According to r2SCAN meta-GGA, a neutral Pt-site vacancy (site 4 of 5) in NbPt₁₂Al₃ (P4/mmm, tetragonal) (pure-element reservoirs, 32-atom supercell) has an E_form of 1.6 eV.

At the DFT-LDA level, a neutral Al-site vacancy in AlB₄P₃As₂ (R3m, rhombohedral) (pure-element reservoirs, 70-atom supercell) (remark: doubtful: it includes the strain energy of another functional's geometry) shows an E_form of 0.6 eV.

At the WC level, a neutral Ge-on-Ta antisite defect in Ta₄VGe₃ (C2/c, monoclinic) (pure-element reservoirs, 32-atom supercell) (remark: doubtful: it includes the strain energy of another functional's geometry) shows an E_form of 1.8 eV.

According to r2SCAN meta-GGA, a neutral As-on-Pd antisite defect (next to 3 As, 8 Pd and 1 Pt) in PtPd₈As₂ (P1̄, triclinic) (pure-element reservoirs, 33-atom supercell) has an E_form of 0.2 eV.

At the DFT (PBEsol) level, a neutral Pt-site vacancy (site 1 of 3) in Pt₅Cu (Cmmm, orthorhombic) (36-atom cell, Pt-rich growth conditions) shows an E_form of 1.5 eV.

At the HSE06 hybrid DFT level, a neutral Cu-on-Co antisite defect in CoCuAl₆ (Pmmm, orthorhombic) (pure-element reservoirs, 32-atom supercell) (remark: doubtful: it includes the strain energy of another functional's geometry) shows an E_form of 0.4 eV.

According to r2SCAN meta-GGA, a neutral Ga-site vacancy (site 1 of 3) in InGa₅AsSb₅ (P2, monoclinic) (pure-element reservoirs, 24-atom supercell) (remark: doubtful: the k-mesh, or the interpolation on it, may be too coarse) has an E_form of 2.2 eV.

At the DFT (PBEsol) level, a neutral C-on-N antisite (site 2 of 5) in Nb6WC2N5 (P1) (28-atom cell, from the pure elements) shows an E_form of 1.9 eV.

At the HSE06 hybrid DFT level, a neutral Ca-site vacancy (4-fold site) in Ca₃TaN₃ (Cmcm, orthorhombic) (pure-element reservoirs, 28-atom supercell) (remark: doubtful: it includes the strain energy of another functional's geometry) shows an E_form of 4.3 eV.

According to r2SCAN+rVV10, a neutral S self-interstitial in MgScS₂ (R3̄m, rhombohedral) (pure-element reservoirs, 28-atom supercell) has an E_form of 1.8 eV.

According to r2SCAN-L, a neutral Si vacancy in MoIrSi (Pnma) (24-atom cell, from the pure elements) (remark: doubtful: it includes the strain energy of another functional's geometry) has an E_form of 2.6 eV.

According to r2SCAN meta-GGA, a neutral Mg-site vacancy (site 1 of 3) in Mg₆CuGaO₈ (P4/mmm, tetragonal) (pure-element reservoirs, 32-atom supercell) has an E_form of 4.1 eV.

According to r2SCAN meta-GGA, a neutral Sb-site vacancy (site 1 of 2) in In₅As₂Sb₃ (C2/m, monoclinic) (pure-element reservoirs, 30-atom supercell) has an E_form of 0.0 eV.

According to AM05, a neutral Ga-site vacancy in Ti₅InGa₂ (I4/mcm, tetragonal) (pure-element reservoirs, 32-atom supercell) (remark: doubtful: it includes the strain energy of another functional's geometry) has an E_form of 2.7 eV.

According to rev-vdW-DF2, neutral interstitial C in Cr₃As (Pm3̄n, cubic) (pure-element reservoirs, 32-atom supercell) (remark: doubtful: it includes the strain energy of another functional's geometry) has an E_form of 4.1 eV.

According to HSE06 hybrid DFT, a neutral Sc vacancy (site 1 of 6) in MgSc3N (P1) (30-atom cell, from the pure elements) (remark: doubtful: it includes the strain energy of another functional's geometry) has an E_form of 3.0 eV.

According to PET-OMat-S (machine-learned potential), a neutral Te-site vacancy (site 2 of 2) in Zn₄SeTe₃ (Pmm2, orthorhombic) (pure-element reservoirs, 32-atom supercell) has an E_form of 2.8 eV.

At the r2SCAN meta-GGA level, a neutral Cd-on-Pb antisite defect (site 2 of 4) in Pb₄Cd₂SnTe₇ (Cm, monoclinic) (pure-element reservoirs, 42-atom supercell) shows an E_form of 0.2 eV.

According to HSE06 hybrid DFT, a neutral Cu-site vacancy (site 1 of 3) in ScCu₉In₂ (C2/m, monoclinic) (pure-element reservoirs, 36-atom supercell) (remark: doubtful: it includes the strain energy of another functional's geometry) has an E_form of 0.3 eV.

According to DFT-LDA, a neutral In-on-Al antisite defect (site 2 of 5) in In₂Al₅As₅Sb₂ (Cm, monoclinic) (pure-element reservoirs, 42-atom supercell) (remark: doubtful: it includes the strain energy of another functional's geometry) has an E_form of 0.4 eV.

At the HSE06 hybrid DFT level, a neutral Sr-site vacancy in SrTcO₃ (Imma, orthorhombic) (pure-element reservoirs, 30-atom supercell) (remark: doubtful: it includes the strain energy of another functional's geometry) shows an E_form of 4.5 eV.

At the HSE06 hybrid DFT level, a neutral Te-site vacancy in La₆BiSb₃Te₂ (P1̄, triclinic) (pure-element reservoirs, 36-atom supercell) (remark: doubtful: it includes the strain energy of another functional's geometry) shows an E_form of 4.5 eV.

According to DFT (PBEsol), neutral interstitial O in W₂Ru₅Co (Amm2, orthorhombic) (pure-element reservoirs, 32-atom supercell) has an E_form of 0.2 eV.

At the MACE-MPA-0+D3(BJ) (machine-learned potential) level, a neutral O-site vacancy (site 3 of 3) in Ba₂Lu₂O₅ (Ima2, orthorhombic) (pure-element reservoirs, 36-atom supercell) shows an E_form of 5.0 eV.